Within PBEsol, a substitutional Br impurity at the Se site in a sheet of PtSSe (sublattice concentration 1/12) is found to have a calculated max. energy gap near E$_F$ of 1.272 eV.
the Ge$_2$La$_3$Pt$_4$(110) surface (space group C2/m) (thickness t = 8.0 Å) was studied in r2SCAN, where its mean nearest-neighbour (NN) spacing equals 2.618 angstrom, its extent of the slab's atomic coordinates along the surface normal equals 6.986 angstrom and its smallest interatomic separation equals 2.401 angstrom.
Br substituting for S (site 2 of 3) in Cu3AsS4 (space group Pmn21) (1 in 16) was studied in PBEsol+D3 (remark: doubtful: it includes the strain energy of another functional's geometry), where its substitution energy equals 0.10 eV.
Within r2SCAN+rVV10, a substitutional Te impurity in gray tin (Sn) (sublattice concentration 1/32) (remark: doubtful) is found to have a near-Fermi-level density of states (DOS, window half-width ≈ 0.4 eV) of 0.231 states/eV per atom.
Within PBEsol, a substitutional Lu impurity at the Gd site in C15 GdNi$_2$ (sublattice concentration 1/8) is found to have a near-Fermi-level density of states (DOS, window half-width ≈ 0.4 eV) of 0.695 states/eV per atom, a spin polarization near E$_F$ of -2.18 %, a total spin magnetic moment of the cell of 49.46 Bohr magnetons and a largest local spin magnetic moment μ$_{spin}$ of 6.989 Bohr magnetons.
Within HSE06, a substitutional Cr impurity at the Ni site in CaF2-type NiSi$_2$ (sublattice concentration 1/16) (remark: doubtful) is found to have a near-Fermi-level density of states (DOS, window half-width ≈ 0.4 eV) of 0.204 states/eV per atom.
Within PBEsol, Cu$_7$Pd$_2$Sn$_3$ (space group Imm2) is found to have a near-Fermi-level density of states (DOS, window half-width ≈ 0.4 eV) of 0.317 states/eV per atom.
Neutral F in an interstitial position in Al$_2$As$_6$BGa$_3$ (space group P3m1) (supercell size: 48 atoms) was studied in LDA (remark: doubtful), where its total spin magnetic moment of the cell equals 0.111 Bohr magnetons and its largest local spin magnetic moment μ$_{spin}$ equals 0.059 Bohr magnetons.
Within r2SCAN+D3(BJ)-ATM+SOC, neutral antisite In on the Pd sublattice in In$_6$Pd (space group P4/mmm) (supercell size: 28 atoms) is found to have a near-Fermi-level density of states (DOS, window half-width ≈ 0.4 eV) of 0.430 states/eV per atom.
Within r2SCAN, a substitutional Fe impurity at the Ru site (site 1 of 3) in Ca$_2$CoGe$_4$Ru$_3$ (space group P$\bar{4}$m2) (sublattice concentration 1/9) is found to have a substitution energy of 1.15 eV.
Within r2SCAN, the Ba$_4$InO(001) surface (space group I4$_1$/a) (thickness t = 18.0 Å) is found to have a calculated E$_{gap}$ of 0.00 eV.
Within r2SCAN+D3(BJ)+SOC, a 2D sheet of AcBrFI (space group R3m) (1 monolayer) (remark: doubtful) is found to have an electron affinity χ of 2.80 eV.
Within PET-OMat-S (machine-learned potential), InGa7 (space group I4/mmm) (remark: doubtful: it relaxed to a cell whose proportions differ from the given one's by over 8%) is found to have a formation energy from the elements of 0.04 eV per atom.
Within PBEsol, a substitutional Zr impurity at the Pb site (6-fold site) in O$_4$Pb$_3$ (space group P4$_2$/mbc) (sublattice concentration 1/12) is found to have a substitution energy of -7.12 eV.
The (010) surface of PtNi2B (space group Cmcm) (8.3 Å film) was studied in MS0, where its near-Fermi-level density of states (DOS, window half-width ≈ 0.2 eV) equals 0.688 states/eV per atom.
A (100) film of Cs3Rb2I5 (about 8 Å thick ({211} on the underlying cubic axes), with Tl for the outermost Cs) was studied in PBEsol, where its E$_{vac}$ − E$_{VBM}$ equals 5.38 eV.